DFT results

beta-gallium oxide, point defect Pt_Ga, charge 0, spin 1/2, on the Ga site with 6 O at a mean 2.00 Å, about C1 symmetry, nucleus: Ga with 6 O at 1.94 to 2.06 Å, 3.1 Å from the atom with the most spin by DD-PBE0 on HSE06 geometries → net spin on the atom (in its Voronoi cell) -0.001 electrons
c-boron nitride, V_N–C_N complex, charge -1, spin 1/2, about Cs symmetry, nucleus: B with 3 N at 1.53 to 1.60 Å, with the most spin by HSE → net spin on the atom (in its Voronoi cell) 0.297 electrons, net s spin on the atom (in its PAW sphere) 0.042 electrons, net p spin on the atom (in its PAW sphere) 0.151 electrons
zircon-type hafnium silicate, H_i–La_Hf complex, charge +1, spin 1/2, about C1 symmetry, nucleus: La with 8 O at 2.24 to 2.50 Å and 1 H at 2.64 Å, part of the defect, 4.79 Å from the atom with the most spin by r2SCAN on HSE06 geometries (remark: the defect's images may have set the spin's place) → net spin on the atom (in its Voronoi cell) 0.006 electrons
HfZrO4 (HZO) in Pc, point defect Co_Hf, polar orthorhombic phase, Hf and Zr in alternate (001) planes, charge -1, spin 2, about C1 symmetry, nucleus: Hf with 7 O at 2.02 to 2.31 Å, 3.7 Å from the atom with the most spin by DD-PBE0 on HSE06 geometries → net spin on the atom (in its Voronoi cell) 0.005 electrons
zinc-blende indium phosphide in F-43m, point defect H_i, charge 0, spin 1/2, about C3v symmetry, nucleus: P with 4 In at 2.55 to 2.58 Å, 2.58 Å from the atom with the most spin, mean of 3 alike by DD-PBE0 on HSE06 geometries (remark: this charge is never the stable one) → net spin on the atom (in its Voronoi cell) 0.068 electrons
Si2N2O (disilicon dinitride oxide) in Cmc21, point defect Ni_Si, charge 0, spin 2, about C1 symmetry, nucleus: Ni with 1 O at 1.77 Å and 3 N at 1.84 to 1.90 Å, part of the defect and with the most spin by r2SCAN on HSE06 geometries → net spin on the atom (in its Voronoi cell) 1.965 electrons
3C-silicon carbide, point defect Fe_Si, 3C polytype, charge +2, spin 1, about Td symmetry, nucleus: Si with 4 C at 1.88 to 1.89 Å, 4.37 Å from the atom with the most spin, mean of 6 alike by HSE (remark: may be spin-contaminated) → net spin on the atom (in its Voronoi cell) 0.000 electrons
wurtzite gallium nitride, V_Ga–Sn_Ga complex, charge 0, spin 1, about Cs symmetry, nucleus: Sn with 4 N at 1.98 to 2.11 Å, part of the defect, 4.62 Å from the atom with the most spin by HSE → net spin on the atom (in its Voronoi cell) 0.000 electrons, net s spin on the atom (in its PAW sphere) -0.001 electrons, net d spin on the atom (in its PAW sphere) 0.001 electrons
β-silicon nitride in P63/m, Hf_Si–Hf_Si complex, charge -1, spin 1/2, about C1 symmetry, nucleus: Si with 4 N at 1.66 to 1.74 Å, 3.06 Å from the atom with the most spin by PBEsol on HSE06 geometries → net spin on the atom (in its Voronoi cell) 0.011 electrons
diamond cubic silicon, Cu_i–Sn_Si complex, charge 0, spin 1/2, about C2v symmetry, nucleus: Si with 4 Si at 2.36 to 2.38 Å and 1 Cu at 2.77 Å, 2.77 Å from the atom with the most spin by r2SCAN on HSE06 geometries (remark: probably depends on the cell's size) → net spin on the atom (in its Voronoi cell) 0.013 electrons
monoclinic HfO2 in P21/c, La on Hf's site next to W on Hf's site, charge +2, spin 1/2, about C1 symmetry, nucleus: W with 7 O at 1.83 to 2.23 Å, part of the defect, 4.6 Å from the atom with the most spin by r2SCAN on HSE06 geometries → net spin on the atom (in its Voronoi cell) 0.000 electrons
diamond-cubic Ge in Fd-3m, Ga on Ge's site next to a vacancy of Ge, at the measured lattice, charge 0, spin 1/2, about Cs symmetry, nucleus: Ge with 4 Ge at 2.45 to 2.48 Å, 5.91 Å from the atom with the most spin, mean of 2 alike by r2SCAN on HSE06 geometries (remark: sensitive to the k-mesh) → net spin on the atom (in its Voronoi cell) 0.028 electrons
wurtzite AlN in P63mc, Os on Al's site, charge +3, spin 1, about C3v symmetry, nucleus: Os with 4 N at 1.86 to 1.90 Å, part of the defect and with the most spin by HSE → net spin on the atom (in its Voronoi cell) 1.163 electrons, net s spin on the atom (in its PAW sphere) 0.073 electrons, net p spin on the atom (in its PAW sphere) 0.003 electrons, net d spin on the atom (in its PAW sphere) 1.170 electrons, net f spin on the atom (in its PAW sphere) -0.010 electrons
zinc-blende GaP in F-43m, Os on Ga's site, charge 0, spin 1/2, about C3v symmetry, nucleus: P with 4 Ga at 2.36 Å, 6.0 Å from the atom with the most spin, mean of 3 alike by PBEsol on HSE06 geometries → net spin on the atom (in its Voronoi cell) 0.021 electrons
zircon (ZrSiO4), H_i–H_i complex, charge -1, spin 1/2, about C1 symmetry, nucleus: Si with 4 O at 1.61 to 1.64 Å, 3.69 Å from the atom with the most spin by PBEsol on HSE06 geometries (remark: this charge is never the stable one) → net spin on the atom (in its Voronoi cell) 0.004 electrons
A-lanthanum oxide, Y_La–Si_La complex, charge 0, spin 1/2, about Cs symmetry, nucleus: Si with 4 O at 1.64 to 1.68 Å, 1 Y at 3.19 Å and 2 La at 3.24 Å, part of the defect, 3.19 Å from the atom with the most spin by DD-PBE0 on HSE06 geometries (remark: this charge is never the stable one) → net spin on the atom (in its Voronoi cell) 0.004 electrons